Calculated properties

When GdPa2Sb3 (P63/mmc) is calculated with PBE, the volume is 30.3 Å³ per atom.